At the PBEsol ΔSCF on r2SCAN+rVV10 geometries level, a C atom (bonded to H and 2 C; one of 5 alike) of intact adsorbed aniline on fluorinated monoclinic HfO2(001) with 7.6 × 10¹⁴ bridging F atoms/cm² (coverage 0.95 per nm²) (remark: its lab check passed, but had no case like this; one of several forms of this termination; the surface is metastable, as it has a lower form) shows a core-level C 1s binding energy (from the vacuum level of the adsorbate-free surface, calibrated to one measured line) of 290.17 eV.
At the HSE06 on r2SCAN geometries level, an O atom (bonded to 1 In and 2 Ga at 1.83 to 2.09 Å) (the 3rd highest in coupling of 3 such) in a-In-Ga-O (cation ratio In:Ga = 1:2) (defect-free, quenched sample 6) (remark: such values missed their lab check; a learned potential made the glass) shows a quadrupole coupling C_Q of ¹⁷O of 5.47 MHz.
According to PBEsol on HSE06 geometries, the Si-Y pair (Si_{Zr}–Y_{Zr}) in monoclinic zirconia (charge 0, spin 1/2, about C1 symmetry, nucleus: Zr with 7 O at 2.05 to 2.22 Å, 2.19 Å from the atom with the most spin) (remark: a lower, rearranged state exists; the sign means little, as η is near 1) has a quadrupole coupling eQVzz/h of ⁹¹Zr of -29.7 MHz.
At the r2SCAN+rVV10 level, one Pb atom on free-standing monolayer 1H-MoTe2 with one Mo vacancy (where it lands) (remark: this method missed its lab check) shows a distance from the sheet's mid-plane of 3.60 Å.
According to BEEF-vdW on rev-vdW-DF2 geometries, an ordered monolayer of the carboxylic acid C12H25NO2 (R-COOH → RCOO* + ½ H2, R = 11-aminoundecyl) on pristine (110) facet of W (4.04 molecules per nm², 2 per cell) (remark: this kind of calculation missed its lab check; such changes were mostly too negative; a carboxylate has bent over, and binds through its carbon too) has a change in work function on coating of -2.10 eV.
According to HSE06, S_C associated with H near the interface of SiO2 on 4H-SiC(11-20) (2.2 Å into the 4H-SiC from interface 1) (remark: one site in one model; not checked against measurements) has a binding energy (positive if bound) relative to a free H atom (charge +1 before and after) of 2.84 eV, a binding energy (positive if bound) relative to a free H atom (charge 0 before and after) of 1.14 eV, a binding energy (positive if bound) relative to a free H atom (charge -1 before and after) of 2.03 eV, a binding energy (positive if bound) relative to a free H atom (Fermi level at mid-gap of 4H-SiC) of 2.72 eV and a binding energy (positive if bound) relative to a free H atom (Fermi level at the CBM of 4H-SiC) of 1.64 eV.
At the r2SCAN+rVV10 level, one H2 molecule in amorphous La2Si2O7 (at one cell's bottleneck, in a ring of 3 La, 1 Si and 4 O atoms, centred 1.73 Å from the nearest atom of the undisturbed glass, closest contact H to O 1.99 Å) (remark: not checked against measurements; a learned potential made the glass; bonds of the glass change; a lower path may be missing) shows a barrier to permeation (highest point of the easiest path through the glass, relative to the free gas) of 1.06 eV, a barrier to diffusion (highest point of the easiest path through the glass, relative to the lowest site) of 1.11 eV and a zero-point correction to the barrier to permeation of 0.16 eV.
According to rev-vdW-DF2, the band of the bend of OH bonded to two Zn (the lower in wavenumber of 2 such; one mode per cell) at the reacting site after the step O-H* + HfCl4 → O-HfCl3* + HCl on amorphous InGaZnO4 with 6.9 OH per nm² (1.2 nm² cell) (remark: such values missed their lab check in r2SCAN+rVV10; one small patch, and a learned potential made the glass; the product may have lower forms) has a harmonic wavenumber of 568 cm-1.
At the harmonic transition-state theory on rev-vdW-DF2 level, the reaction cyclo[C(CO)CHCHCHCH]* + O* → cyclo[C(CO)CCHCHCH]* + OH* on Pt(111) (remark: this method missed its lab check on barriers) shows a log10 of the forward rate constant in s⁻¹ (200 °C, per site at unit coverages) of -1.1, a log10 of the forward rate constant in s⁻¹ (300 °C, per site at unit coverages) of 1.5, a log10 of the forward rate constant in s⁻¹ (400 °C, per site at unit coverages) of 3.3 and a log10 of the backward rate constant in s⁻¹ (300 °C, per site at unit coverages) of 6.3.
According to r2SCAN, an O atom (bonded to 1 In, 1 Ga and 1 Zn; to 2 In, 1 Ga and 1 Zn without the defect; 3.19 Å from the defect) at an O vacancy (charge +2; the missing O was bonded to 2 In and 2 Ga; nearest metals Ga at 2.4 Å, In at 2.5 Å, Ga at 2.6 Å, In at 2.9 Å and In at 3.6 Å) in amorphous phase of In-Ga-Zn-O with 2:3:1 cation stoichiometry (remark: such values missed their lab check; a learned potential made the glass) has a quadrupole coupling C_Q of ¹⁷O of 3.95 MHz and a field-gradient asymmetry η of 0.56.
According to DD-PBE0 on HSE06 geometries, the Ti-N pair (Ti_{Si}–N_{i}) in 4H-silicon carbide (P63mc, hexagonal) (4H polytype, charge 0, spin 1/2, on the quasi-cubic site of Si, about Cs symmetry) has a net spin on all the C atoms of 0.36 electrons, a net spin on all the N atoms of 0.47 electrons, a net spin on all the Si atoms of 0.18 electrons and a net spin on all the Ti atoms of -0.01 electrons.
At the HSE06 on r2SCAN geometries level, an O atom (bonded to 3 In; 2.58 Å from the defect) at interstitial H (charge +1; as a hydroxyl; nearest metals Zn at 2.4 Å, Ga at 2.5 Å, In at 2.7 Å, In at 2.7 Å and In at 3.0 Å) in amorphous In-Ga-Zn oxide (In:Ga:Zn = 5:1:6) (remark: such values missed their lab check; a learned potential made the glass; includes a lasting rearrangement of the glass) shows a quadrupole coupling C_Q of ¹⁷O of 4.65 MHz.